First-principles data

formula  symmetry  functional  heat of formation [eV per atom]  experiment
ZnCl2  R3  r²SCAN+rVV10  -1.40  ZnCl2 (phase not stated): formation enthalpy -415.89 kJ/mol (298 K)
La3Th  I4/mmm  r²SCAN+rVV10  0.05  -
WSeS  P-6m2  optB86b-vdW  -0.71  -
Si7PH7  Pm  r²SCAN+rVV10  0.02  -